Simulation summary

| Compound | Space group | Case | Functional | Remark | Result |
|---|---|---|---|---|---|
| B2 Nb1 W1 | Amm2, No. 38 | - | r2SCAN meta-GGA | - | V/N 11 Å3/atom |
| ordered Rb<sub>0.5</sub>Li<sub>0.5</sub>AgTe | P-3m1, No. 164 | - | WC | - | calculated band-gap energy 0.6 eV |
| Ag1 Ba1 Ca3 Zn1 | Imm2, No. 44 | - | GGA-PBEsol | - | formation energy from the elements -0.1 eV per atom |
| SrH4O2BrCl | Cm | - | GGA-PBEsol | - | V/N 18 Å3/atom |
| GaAl2PAs2 | P3m1 | +2.4% biaxial strain in the (0001) plane | r2SCAN meta-GGA | - | strain-induced change in total energy 13.69 meV/atom; average of the two in-plane principal stresses (tension taken as positive) 4.037 GPa |
| Pd1 Pt1 Sr2 | Fm-3m, No. 225 | fixed Ca<sub>2</sub>PtPd cell | HSE06 hybrid DFT | - | near-Fermi-level density of states (DOS, window half-width ≈ 0.2 eV) 0.063 states/eV per atom |
| ScAl2N3 | Imm2 | - | r2SCAN meta-GGA | - | lattice parameter a 3.190 Å; unit cell dimension b 9.691 Å; c-axis length 4.527 Å; mass per unit volume 3.345 g/cm^3; mean nearest-neighbour distance 1.924 Å |
| Ba1 Ga2 O4 | C2, No. 5 | - | GGA-PBEsol | - | mass per unit volume 5.187 g/cm^3; mean nearest-neighbour distance 1.956 Å; lattice parameter a 9.262 Å; unit cell dimension b 5.321 Å; c-axis length 8.860 Å; ∠(a, c) of the conventional cell 91.96 ° |
| Fe1 Nb1 O6 Pb1 Sr1 | F-43m, No. 216 | - | r2SCAN meta-GGA | not the ground state | maximum site-projected spin moment 4.071 μ_B |
| ordered Cd<sub>0.5</sub>Zn<sub>0.5</sub>SnTe<sub>2</sub> | C2/m, No. 12 | - | DFT-LDA | - | V/N 27 Å3/atom |
| B2 Co2 Sc1 | Fddd, No. 70 | - | WC | doubtful: it includes the strain energy of another functional's geometry | formation energy from the elements -0.5 eV per atom |
| Ag2 Ge1 La1 Si1 | I4mm, No. 107 | biaxially strained by +1.2% in the (001) plane | HISS | - | softest optical mode frequency at q = 0 (negative if unstable) 83.87 cm⁻¹ |
| HgSnZn2Te4 | I-4 | - | BEEF-vdW | - | formation energy from the elements -0.2 eV per atom |
| monoclinic Cu<sub>2</sub>SiS<sub>3</sub> | Cc, No. 9 | - | GGA-PBEsol | doubtful | static ε<sub>r</sub> 11 |
| Nb1 W3 | Cmcm, No. 63 | - | HSE06 hybrid DFT | - | near-Fermi-level density of states (DOS, window half-width ≈ 0.2 eV) 0.318 states/eV per atom |
| Nb2 Ru1 Ti2 | R-3m, No. 166 | - | SCAN+rVV10 | - | near-Fermi-level density of states (DOS, window half-width ≈ 0.2 eV) 1.099 states/eV per atom |